Calculated properties

Ni₃Zn (I4/mmm) was studied in r²SCAN, where its largest atomic magnetic moment equals 0.72 μ_B, its saturation magnetization equals 0.41 T, its spin polarization ratio at the Fermi energy (absolute value) equals 62 % and its min(E_non-FM) − E_FM equals 33.7 meV per magnetic atom.
InGa3O6 (Cm) was studied in r2SCAN+rVV10, where its magnetic moment per atom equals 0.00 μB per atom.
IrSbS (Pca2₁) was studied in r2SCAN+rVV10, where its D_calc equals 10.36 g/cc, its signed distance to the hull of all other phases (positive above) equals -117 meV/atom and its E_coh equals 5.09 eV/atom. Experimentally, IrSbS (pyrite type, P213) has a density of 10.45 g/cm³ (298 K, ordered, X-ray density).
Within r2SCAN+rVV10, LiMgH₃ (R3c) is found to have a D_calc of 1.22 g/cc, a signed distance to the hull of all other phases (positive above) of 10 meV/atom and an E_coh of 2.44 eV/atom.